Simulation summary

| compound | symmetry | case | method | remark | result |
|---|---|---|---|---|---|
| hexagonal MnCuLu2O5 | P-6m2 | - | r²SCAN+U | - | energy lowering from the most stable collinear to a spiral spin structure 4.0 meV per magnetic atom; magnitude of the spin-spiral wave vector q 718 ° per nm; modulation period of the spiral spin structure 5 Å; canting angle from collinear alignment of the spin spiral's closest spins that rotate relative to each other 60 ° |
| monoclinic VTi4O5 | C2/m | double counting: following, bands: r2scan, kelvin: 600 | r²SCAN+DMFT at 600 K | - | magnetic-ion character at the poorer band edge in DMFT, set to 0 if gapless or if a wide band determines the gap 0.00 % |
| triclinic BBi (boron bismuthide) | P-1 | - | r²SCAN+rVV10 | - | V/N 22 Å³/atom |
| TiGeO2 | P-1 | - | r²SCAN+U | - | crystal density 4.42 g/cm³; ΔE vs. competing phases 77 meV/atom; density of states at the Fermi level 0.04 per eV per atom |
| orthorhombic CrMn2SbS6 | I212121 | - | r²SCAN+rVV10 | - | crystal density 3.87 g/cm³; E_coh per atom 3.95 eV atom⁻¹; density of states at the Fermi level 0.193 per eV per atom |
| NbCrC2 | R-3m | - | DFT-PBEsol | - | bulk modulus 295 GPa |
| orthorhombic Mg3O2Se | Imm2 | - | r²SCAN+rVV10 | - | crystal density 3.45 g/cm³; ΔE vs. competing phases 82 meV/atom; E_coh per atom 4.73 eV atom⁻¹ |
| triclinic GeV3OS4 | P-1 | - | r²SCAN+rVV10 | - | V/N 17 Å³/atom |
| orthorhombic SnZnNa2 | Cmcm | - | DFT-r2SCAN | - | shear modulus G 16 GPa; Young's modulus of elasticity 38 GPa |
| orthorhombic BeCo2 | Pnma | (100) face | DFT-r2SCAN | perhaps lowered by a distortion | surface energy 2.2 J/m^2 |
| orthorhombic NbNSe | Pmmn | - | r²SCAN+rVV10 | - | magnetic moment per atom 0.0 Bohr magnetons per atom |
| ZrCo3 | R-3m | (01-15) surface | DFT-r2SCAN | - | surface energy 2.3 J/m^2 |